First-principles data

Compound, Space group, Case, Method, Remark, Result
triclinic BaAg₂GeSeTe₃, P1, "V_Ag⁰ (site 1 of 2), 32-atom supercell, referenced to the pure elements", r2SCAN, doubtful: it includes the strain energy of another functional's geometry, ΔEf 0.17 eV
hexagonal ScTiSnN, P6₃mc, -, HSE06, -, density of states within about 0.2 eV of the Fermi energy 0.374 states/eV per atom
rhombohedral Fe₂CoNi₂, R3̄m, "(101̄1) slab, d_slab = 6.4 Å", r²SCAN+rVV10, doubtful: it includes the strain energy of another functional's geometry, surface energy σ 2.75 J m-2
monoclinic Sc₂C₃N₆, C2/m, "V_N⁰ (site 2 of 3), 33-atom supercell, referenced to the pure elements", HSE06, doubtful: it includes the strain energy of another functional's geometry, ΔEf 3.12 eV
cubic ZrRuSb, F4̄3m, "(110) slab, d_slab = 15.5 Å", PET-OMat-S (machine-learned potential), -, surface energy σ 1.21 J m-2
monoclinic Nb₂Sn₃S₇Se₃, Cm, "isolated sheet, 1-layer", r²SCAN+D3(BJ), -, ΔEf -0.66 eV atom⁻¹
Sr₂MnSi₂O₇ melilite, -, "Cuᵢ⁰, simulation box of 48 atoms", r²SCAN+rVV10, -, total spin magnetic moment of the cell 19 μB; highest spin moment of any atom 4.192 μB
rhombohedral Ag₃NO₃Se, R3c, "Sn_Se, 1-in-4 replacement", PBEsol, doubtful, energy of substitution -0.29 eV
monoclinic Sc₆O₅, C2/m, "V_O⁰ (site 2 of 3), 33-atom cell, O-rich growth conditions", MACE-MPA-0 (machine-learned potential), -, ΔEf 6.03 eV
tetragonal MnFe₃CoNi, P4mm, "(110) slab, d_slab = 6.9 Å", HSEsol, -, density of states within about 0.2 eV of the Fermi energy 0.258 states/eV per atom; degree of spin polarisation around EF -25.66 %; highest spin moment of any atom 3.996 μB
SrSn2Te3, P-3m1, "(11-20) surface, 9.0 Å film", HISS, -, conduction band minimum below the vacuum level 2.94 eV
monoclinic manganese(II) carbonate (MnCO₃), P2/c, "Sn_C, 1-in-6 replacement", HISS, not the ground state, calculated widest band gap in the vicinity of the Fermi level 4.439 eV; calculated HOMO-LUMO energy gap ΔEHL 4.439 eV; total spin magnetic moment of the cell 30 μB; highest spin moment of any atom 4.446 μB
monoclinic SrCa₅Se₆, C2/m, "As_Se (site 1 of 2), 1-in-18 replacement", r2SCAN, -, total spin magnetic moment of the cell 1 μB
hexagonal Ru₅Pt, P6̄2m, "V_Ru⁰ (next to 2 Pt and 10 Ru), simulation box of 36 atoms", r2SCAN, -, mean radial shift ⟨Δr⟩ of the defect's first neighbours (negative if inward) -0.008 Å; max. displacement of host atoms 0.051 Å
1T-silicon ditelluride, -, "C_Si, 1-in-9 replacement", vdW-DF-C09, doubtful: it includes the strain energy of another functional's geometry, energy of substitution 3.83 eV
monoclinic K₂BeO₂, P2₁/c, "(010) slab, d_slab = 8.6 Å", HSEsol, -, calculated band gap 3.17 eV